Simulation summary

PET-MAD-S 1.6+D3(BJ) (machine-learned potential) run on Al₂Ga₂P₃As in Amm2 finished: mixing enthalpy with respect to Amm2 Ga₄P₃As and Amm2 Al₄P₃As = 1.578 meV/atom